{"compound": "Ga5Cu12Dy2", "space_group": "R-3m", "system": "(11-20) surface plane", "method": "DFT-r2SCAN", "meta-GGA (r2SCAN) adsorption energy for *H [eV]": -1.046, "r²SCAN adsorption energy of CO [eV]": -2.10, "r²SCAN adsorption energy difference ΔE_H − ΔE_CO [eV]": 1.06}
{"compound": "Ni5CoY2", "space_group": "R3m", "system": "(0001) surface plane", "method": "DFT-r2SCAN", "meta-GGA (r2SCAN) adsorption energy for *H [eV]": -0.77, "meta-GGA (r2SCAN) adsorption energy for *O [eV]": -2.22, "hydrogen adsorption energy minus oxygen adsorption energy with the r2SCAN meta-GGA functional [eV]": 1.45}
{"compound": "MnP-type PdGe", "space_group": "Pnma", "system": "(011) surface plane", "method": "DFT-r2SCAN", "meta-GGA (r2SCAN) adsorption energy for *H [eV]": -0.16, "r²SCAN adsorption energy of CO [eV]": -0.558, "r²SCAN adsorption energy difference ΔE_H − ΔE_CO [eV]": 0.39}
{"compound": "Ga2NiCe", "space_group": "Cmmm", "system": "(131) surface plane", "method": "DFT-r2SCAN", "meta-GGA (r2SCAN) adsorption energy for *H [eV]": -0.67, "r²SCAN adsorption energy of CH3 [eV]": 0.17, "r²SCAN adsorption energy difference ΔE_H − ΔE_CH3 [eV]": -0.84}
{"compound": "NbAu", "space_group": "Cmme", "system": "(001) surface", "method": "DFT-r2SCAN", "meta-GGA (r2SCAN) adsorption energy for *H [eV]": 0.04, "meta-GGA (r2SCAN) adsorption energy for *N [eV]": 2.55, "hydrogen adsorption energy minus nitrogen adsorption energy with the r2SCAN meta-GGA functional [eV]": -2.505}
{"compound": "Ti4NbN4", "space_group": "I4/m", "system": "(001) surface", "method": "DFT-r2SCAN", "meta-GGA (r2SCAN) adsorption energy for *H [eV]": -0.56, "r²SCAN adsorption energy of OH [eV]": -1.451, "r²SCAN adsorption energy difference ΔE_H − ΔE_OH [eV]": 0.89}
{"compound": "Sr2RuNbO6", "space_group": "I4/m", "system": "(110) surface, slab: large", "method": "DFT-r2SCAN", "meta-GGA (r2SCAN) adsorption energy for *H [eV]": -0.543}
{"compound": "Sn7Ir3", "space_group": "Im-3m", "method": "DFT-r2SCAN", "meta-GGA (r2SCAN) adsorption energy for *H [eV]": -0.282, "r²SCAN adsorption energy of CO [eV]": -1.85, "r²SCAN adsorption energy difference ΔE_H − ΔE_CO [eV]": 1.57}
{"compound": "Ru2CrGe", "space_group": "Fm-3m", "system": "(110) surface", "method": "DFT-r2SCAN", "meta-GGA (r2SCAN) adsorption energy for *H [eV]": -0.671}
{"compound": "Pd6ScSi4", "space_group": "P-6m2", "system": "(20-21) surface plane", "method": "DFT-r2SCAN", "meta-GGA (r2SCAN) adsorption energy for *H [eV]": -0.62, "meta-GGA (r2SCAN) adsorption energy for *S [eV]": -1.87, "hydrogen adsorption energy minus sulfur adsorption energy with the r2SCAN meta-GGA functional [eV]": 1.25}
{"compound": "Ti6C3O2", "space_group": "C2/m", "method": "DFT-r2SCAN", "remark": "−0.78 eV and −1.31 eV on other faces", "meta-GGA (r2SCAN) adsorption energy for *H [eV]": -0.803}
{"compound": "Nd4LiSe5", "space_group": "I4/m", "system": "(001) surface plane", "method": "DFT-r2SCAN", "meta-GGA (r2SCAN) adsorption energy for *H [eV]": 0.307, "r²SCAN adsorption energy of CO [eV]": -0.63, "r²SCAN adsorption energy difference ΔE_H − ΔE_CO [eV]": 0.94}
{"compound": "AlCoSi", "space_group": "P21/m", "system": "(100) surface plane", "method": "DFT-r2SCAN", "meta-GGA (r2SCAN) adsorption energy for *H [eV]": -0.59, "r²SCAN adsorption energy of CO [eV]": -0.75, "r²SCAN adsorption energy difference ΔE_H − ΔE_CO [eV]": 0.16}
{"compound": "CaTiSe2", "space_group": "R-3m", "system": "(10-14) surface, slab: large", "method": "DFT-r2SCAN", "meta-GGA (r2SCAN) adsorption energy for *H [eV]": 0.21, "meta-GGA (r2SCAN) adsorption energy for *N [eV]": 0.70, "hydrogen adsorption energy minus nitrogen adsorption energy with the r2SCAN meta-GGA functional [eV]": -0.495}
{"compound": "Co3PdN", "space_group": "Pm-3m", "system": "(100) surface", "method": "DFT-r2SCAN", "meta-GGA (r2SCAN) adsorption energy for *H [eV]": -1.11, "meta-GGA (r2SCAN) adsorption energy for *S [eV]": -3.02, "hydrogen adsorption energy minus sulfur adsorption energy with the r2SCAN meta-GGA functional [eV]": 1.91}
{"compound": "Zn2Co6CN", "space_group": "P4/mmm", "system": "(001) surface plane", "method": "DFT-r2SCAN", "meta-GGA (r2SCAN) adsorption energy for *H [eV]": -0.60, "meta-GGA (r2SCAN) adsorption energy for *S [eV]": -2.425, "hydrogen adsorption energy minus sulfur adsorption energy with the r2SCAN meta-GGA functional [eV]": 1.82}
{"compound": "Ga2Co3La", "space_group": "P6/mmm", "system": "(20-21) surface plane", "method": "DFT-r2SCAN", "meta-GGA (r2SCAN) adsorption energy for *H [eV]": -0.87, "meta-GGA (r2SCAN) adsorption energy for *O [eV]": -1.58, "hydrogen adsorption energy minus oxygen adsorption energy with the r2SCAN meta-GGA functional [eV]": 0.71}
{"compound": "Zr4RuPd", "space_group": "P4/mmm", "system": "(001) surface", "method": "DFT-r2SCAN", "meta-GGA (r2SCAN) adsorption energy for *H [eV]": -0.863}
{"compound": "MgHf2", "space_group": "I4/mmm", "system": "(001) surface", "method": "DFT-r2SCAN", "meta-GGA (r2SCAN) adsorption energy for *H [eV]": -0.89, "meta-GGA (r2SCAN) adsorption energy for *N [eV]": -4.18, "hydrogen adsorption energy minus nitrogen adsorption energy with the r2SCAN meta-GGA functional [eV]": 3.29}
{"compound": "1T-ZrTe2", "space_group": "P-3m1", "system": "(0001) surface", "method": "DFT-r2SCAN", "meta-GGA (r2SCAN) adsorption energy for *H [eV]": 0.95}
{"compound": "RhSrAs", "space_group": "P213", "system": "(201) surface plane", "method": "DFT-r2SCAN", "meta-GGA (r2SCAN) adsorption energy for *H [eV]": -0.479, "r²SCAN adsorption energy of CO [eV]": -1.80, "r²SCAN adsorption energy difference ΔE_H − ΔE_CO [eV]": 1.32}
{"compound": "Nd3Ag4Sn4", "space_group": "Immm", "system": "(121) surface", "method": "DFT-r2SCAN", "meta-GGA (r2SCAN) adsorption energy for *H [eV]": -0.24, "meta-GGA (r2SCAN) adsorption energy for *Cl [eV]": -1.95, "hydrogen adsorption energy minus chlorine adsorption energy with the r2SCAN meta-GGA functional [eV]": 1.71}
{"compound": "Ru3Ta2", "space_group": "I4/mmm", "system": "(110) surface plane, slab: large", "method": "DFT-r2SCAN", "meta-GGA (r2SCAN) adsorption energy for *H [eV]": -0.912}
{"compound": "L12 Fe3Ga", "space_group": "Pm-3m", "system": "(111) surface", "method": "DFT-r2SCAN", "meta-GGA (r2SCAN) adsorption energy for *H [eV]": -1.00, "meta-GGA (r2SCAN) adsorption energy for *S [eV]": -2.09, "hydrogen adsorption energy minus sulfur adsorption energy with the r2SCAN meta-GGA functional [eV]": 1.10}